Computed values

r2SCAN meta-GGA run on intermetallic Y4Mg3Ir2 (P2/m) finished: Y 4d partial density of states at the Fermi level per eV per Y atom = 0.97, Ir 5d partial density of states at the Fermi level per eV per Ir atom = 0.30
r2SCAN meta-GGA run on intermetallic Ta5Nb4Ir (P4/mmm) finished: Ta 5d partial density of states at the Fermi level per eV per Ta atom = 0.91, Nb 4d partial density of states at the Fermi level per eV per Nb atom = 1.08, Ir 5d partial density of states at the Fermi level per eV per Ir atom = 0.57
r2SCAN meta-GGA run on Mg2Pd2Pt4B (I4/mmm) finished: Pd 4d partial density of states at the Fermi level per eV per Pd atom = 0.43, Pt 5d partial density of states at the Fermi level per eV per Pt atom = 0.46, B 2p partial density of states at the Fermi level per eV per B atom = 0.12
r2SCAN+rVV10 run on barium phosphide BaP5 (P21/m) finished: Ba 5d partial density of states at the Fermi level per eV per Ba atom = 0.18, P 3p partial density of states at the Fermi level per eV per P atom = 0.33
r2SCAN meta-GGA run on intermetallic Sc8CoAl2 (Immm) finished: Sc 3d partial density of states at the Fermi level per eV per Sc atom = 0.86, Co 3d partial density of states at the Fermi level per eV per Co atom = 0.30, Al 3p partial density of states at the Fermi level per eV per Al atom = 0.20
r2SCAN meta-GGA run on V3Mn2Al3 (Immm) finished: V 3d partial density of states at the Fermi level per eV per V atom = 0.58, Mn 3d partial density of states at the Fermi level per eV per Mn atom = 0.39, Al 3p partial density of states at the Fermi level per eV per Al atom = 0.16
r2SCAN meta-GGA run on intermetallic Ni6Cu2Ga (P42/mnm) finished: Ni 3d partial density of states at the Fermi level per eV per Ni atom = 1.08, Cu 3d partial density of states at the Fermi level per eV per Cu atom = 0.21, Ga 4s partial density of states at the Fermi level per eV per Ga atom = 0.081, Ga 4p partial density of states at the Fermi level per eV per Ga atom = 0.18
r2SCAN meta-GGA run on lanthanum cobalt silicide LaCo4Si4 (I4/m) finished: La 5d partial density of states at the Fermi level per eV per La atom = 0.33, La 4f partial density of states at the Fermi level per eV per La atom = 0.055, Co 3d partial density of states at the Fermi level per eV per Co atom = 0.33, Si 3p partial density of states at the Fermi level per eV per Si atom = 0.14
r2SCAN meta-GGA run on cerium manganese silicide CeMnSi2 (Cmcm) finished: Ce 5d partial density of states at the Fermi level per eV per Ce atom = 0.36, Ce 4f partial density of states at the Fermi level per eV per Ce atom = 1.21, Mn 3d partial density of states at the Fermi level per eV per Mn atom = 0.66, Si 3p partial density of states at the Fermi level per eV per Si atom = 0.17
r2SCAN meta-GGA run on intermetallic CuGa (Pnma) finished: Cu 3d partial density of states at the Fermi level per eV per Cu atom = 0.070, Ga 4s partial density of states at the Fermi level per eV per Ga atom = 0.075, Ga 4p partial density of states at the Fermi level per eV per Ga atom = 0.24
r2SCAN meta-GGA run on intermetallic LaMg3Ag (Pnma) finished: La 5d partial density of states at the Fermi level per eV per La atom = 1.49, La 4f partial density of states at the Fermi level per eV per La atom = 0.12, Ag 4d partial density of states at the Fermi level per eV per Ag atom = 0.035
r2SCAN meta-GGA run on zirconium nickel rhodium arsenide Zr3Ni2Rh2As4 (Pm) finished: Zr 4d partial density of states at the Fermi level per eV per Zr atom = 0.82, Ni 3d partial density of states at the Fermi level per eV per Ni atom = 0.66, Rh 4d partial density of states at the Fermi level per eV per Rh atom = 1.15, As 4s partial density of states at the Fermi level per eV per As atom = 0.020, As 4p partial density of states at the Fermi level per eV per As atom = 0.37